First-principles data

DFT (r2SCAN) gives K$_4$LiCu$_3$F$_{12}$ [No. 229] a potassium 3p occupation number per atom of 6.0, a centroid of the occupied K 3p PDOS (E$_{VBM}$ = 0) of -11.53 eV, a copper 3d occupation number per atom of 9.0, a centroid of the occupied Cu 3d PDOS (E$_{VBM}$ = 0) of -3.07 eV, a fluorine 2p occupation number per atom of 5.7 and a centroid of the occupied F 2p PDOS (E$_{VBM}$ = 0) of -3.75 eV. r2SCAN+U gives Rb6ZnFeO5 [Cm] an oxygen 2p occupation number per atom of 5.3 and a centroid of the occupied O 2p PDOS (E$_{VBM}$ = 0) of -1.82 eV. r2SCAN+U+rVV10 gives Ag$_2$PbMnBr$_8$ [No. 10] a silver 4d occupation number per atom of 9.7, a mean energy of the filled silver 4d states measured from the Fermi level of -3.10 eV, a lead 6s occupation number per atom of 1.9, a mean energy of the filled lead 6s states measured from the Fermi level of -6.82 eV, a lead 6p occupation number per atom of 1.5 and a manganese 3d occupation number per atom of 5.2. DFT (r2SCAN) gives Aurivillius-phase SrBi2Ta2O9 [Cmc21] a bismuth 6s occupation number per atom of 1.8, a centroid of the occupied Bi 6s PDOS (E$_{VBM}$ = 0) of -7.83 eV, a bismuth 6p occupation number per atom of 1.3, a centroid of the occupied Bi 6p PDOS (E$_{VBM}$ = 0) of -3.10 eV, a tantalum 5d occupation number per atom of 2.3 and a centroid of the occupied Ta 5d PDOS (E$_{VBM}$ = 0) of -3.73 eV. DFT (r2SCAN) predicts that ScNi$_2$Pt [No. 123] has a scandium 3d occupation number per atom of 2.0, a mean energy of the filled scandium 3d states measured from the Fermi level of -2.80 eV, a nickel 3d occupation number per atom of 8.8, a mean energy of the filled nickel 3d states measured from the Fermi level of -1.74 eV, a platinum 5d occupation number per atom of 9.0 and a mean energy of the filled platinum 5d states measured from the Fermi level of -3.79 eV. DFT (r2SCAN) predicts that Sr$_2$Fe$_2$Ge$_2$C [No. 12] has an iron 3d occupation number per atom of 6.8, a mean energy of the filled iron 3d states measured from the Fermi level of -2.55 eV, a germanium 4s occupation number per atom of 1.6, a mean energy of the filled germanium 4s states measured from the Fermi level of -8.55 eV, a germanium 4p occupation number per atom of 3.5 and a mean energy of the filled germanium 4p states measured from the Fermi level of -2.36 eV. DFT (r2SCAN) gives La$_3$Pd$_4$Sn$_7$ [No. 12] a lanthanum 5d occupation number per atom of 2.2, a mean energy of the filled lanthanum 5d states measured from the Fermi level of -2.49 eV, a lanthanum 4f occupation number per atom of 0.2, a mean energy of the filled lanthanum 4f states measured from the Fermi level of -1.63 eV, a palladium 4d occupation number per atom of 9.3 and a mean energy of the filled palladium 4d states measured from the Fermi level of -3.40 eV. DFT (r2SCAN) gives BaPt$_2$Sn [No. 59] a barium 5p occupation number per atom of 6.0, a mean energy of the filled barium 5p states measured from the Fermi level of -13.87 eV, a platinum 5d occupation number per atom of 9.2, a mean energy of the filled platinum 5d states measured from the Fermi level of -3.21 eV, a tin 5s occupation number per atom of 1.5 and a mean energy of the filled tin 5s states measured from the Fermi level of -8.20 eV. DFT (r2SCAN) predicts that Y$_3$Ir$_7$Ga$_2$ [No. 166] has a gallium 4p occupation number per atom of 2.2 and a mean energy of the filled gallium 4p states measured from the Fermi level of -4.25 eV. DFT (r2SCAN) predicts that Sc$_2$ZrPtO [No. 123] has an oxygen 2p occupation number per atom of 4.9 and a mean energy of the filled oxygen 2p states measured from the Fermi level of -7.38 eV. DFT (r2SCAN) gives TiMnNi2Pt2Al2 [P-4m2] a titanium 3d occupation number per atom of 2.9, a mean energy of the filled titanium 3d states measured from the Fermi level of -2.84 eV, a manganese 3d occupation number per atom of 5.5, a mean energy of the filled manganese 3d states measured from the Fermi level of -3.21 eV, a nickel 3d occupation number per atom of 8.9 and a mean energy of the filled nickel 3d states measured from the Fermi level of -2.16 eV. DFT (r2SCAN) predicts that LaNi$_3$P$_2$ [No. 12] has a lanthanum 5d occupation number per atom of 2.3, a mean energy of the filled lanthanum 5d states measured from the Fermi level of -3.08 eV, a lanthanum 4f occupation number per atom of 0.2, a mean energy of the filled lanthanum 4f states measured from the Fermi level of -2.10 eV, a nickel 3d occupation number per atom of 8.9 and a mean energy of the filled nickel 3d states measured from the Fermi level of -2.23 eV. DFT (r2SCAN) predicts that GaIrSe$_3$ [No. 62] has a gallium 4s occupation number per atom of 1.1, a centroid of the occupied Ga 4s PDOS (E$_{VBM}$ = 0) of -7.04 eV, a gallium 4p occupation number per atom of 1.7, an iridium 5d occupation number per atom of 7.7, a centroid of the occupied Ir 5d PDOS (E$_{VBM}$ = 0) of -2.40 eV and a selenium 4p occupation number per atom of 4.3. DFT (r2SCAN) predicts that Mn3Fe5 [Pmm2] has a manganese 3d occupation number per atom of 5.7, a mean energy of the filled manganese 3d states measured from the Fermi level of -2.65 eV, an iron 3d occupation number per atom of 6.8 and a mean energy of the filled iron 3d states measured from the Fermi level of -2.49 eV. DFT (r2SCAN) predicts that BaGeSi [No. 47] has a silicon 3p occupation number per atom of 3.1 and a mean energy of the filled silicon 3p states measured from the Fermi level of -3.37 eV. DFT (r2SCAN) gives Y$_3$MgAl$_8$ [No. 160] an yttrium 4d occupation number per atom of 2.3, a mean energy of the filled yttrium 4d states measured from the Fermi level of -1.94 eV, an aluminum 3p occupation number per atom of 2.3 and a mean energy of the filled aluminum 3p states measured from the Fermi level of -3.28 eV. r2SCAN+U predicts that BaDy$_2$CoO$_5$ [No. 71] has an oxygen 2p occupation number per atom of 5.1 and a centroid of the occupied O 2p PDOS (E$_{VBM}$ = 0) of -2.83 eV. r2SCAN+rVV10 gives C$_{15}$H$_9$F$_5$N$_2$O$_3$ [No. 2] a carbon 2p occupation number per atom of 2.5, a centroid of the occupied C 2p PDOS (E$_{VBM}$ = 0) of -4.95 eV, a hydrogen 1s occupation number per atom of 0.6, a centroid of the occupied H 1s PDOS (E$_{VBM}$ = 0) of -4.92 eV, an oxygen 2p occupation number per atom of 4.5 and a centroid of the occupied O 2p PDOS (E$_{VBM}$ = 0) of -3.15 eV. DFT (r2SCAN) gives Hf3TiSb2 [Immm] a hafnium 5d occupation number per atom of 3.3, a mean energy of the filled hafnium 5d states measured from the Fermi level of -2.20 eV, a titanium 3d occupation number per atom of 3.0, a mean energy of the filled titanium 3d states measured from the Fermi level of -1.56 eV, an antimony 5s occupation number per atom of 1.4 and a mean energy of the filled antimony 5s states measured from the Fermi level of -10.80 eV. DFT (r2SCAN) predicts that La6Ir3Ge [P21/m] has a lanthanum 5d occupation number per atom of 2.1, a mean energy of the filled lanthanum 5d states measured from the Fermi level of -2.25 eV, a lanthanum 4f occupation number per atom of 0.2, a mean energy of the filled lanthanum 4f states measured from the Fermi level of -2.12 eV, an iridium 5d occupation number per atom of 8.0 and a mean energy of the filled iridium 5d states measured from the Fermi level of -2.68 eV. DFT (r2SCAN) predicts that cubic GaV$_4$S$_8$ has a gallium 4s occupation number per atom of 1.0, a mean energy of the filled gallium 4s states measured from the Fermi level of -8.91 eV, a gallium 4p occupation number per atom of 1.7, a vanadium 3d occupation number per atom of 3.7, a mean energy of the filled vanadium 3d states measured from the Fermi level of -2.80 eV and a sulfur 3p occupation number per atom of 4.5. DFT (r2SCAN) gives CeCu2P2 [P-3m1] a cerium 5d occupation number per atom of 2.5, a cerium 4f occupation number per atom of 1.0, a centroid of the occupied Ce 4f PDOS (E$_{VBM}$ = 0) of -0.73 eV, a copper 3d occupation number per atom of 9.7, a centroid of the occupied Cu 3d PDOS (E$_{VBM}$ = 0) of -2.96 eV and a phosphorus 3p occupation number per atom of 3.9. DFT (r2SCAN) predicts that Ti$_4$Rh$_3$Cu$_4$ [No. 71] has a titanium 3d occupation number per atom of 2.9, a mean energy of the filled titanium 3d states measured from the Fermi level of -2.33 eV, a rhodium 4d occupation number per atom of 8.4, a mean energy of the filled rhodium 4d states measured from the Fermi level of -3.16 eV, a copper 3d occupation number per atom of 9.7 and a mean energy of the filled copper 3d states measured from the Fermi level of -3.44 eV. r2SCAN+U gives Rb₂UCl₆ [#12] a rubidium 4p occupation number per atom of 6.0, a centroid of the occupied Rb 4p PDOS (E$_{VBM}$ = 0) of -10.08 eV, a uranium 6d occupation number per atom of 2.2, a uranium 5f occupation number per atom of 2.8, a centroid of the occupied U 5f PDOS (E$_{VBM}$ = 0) of -0.84 eV and a chlorine 3p occupation number per atom of 5.4.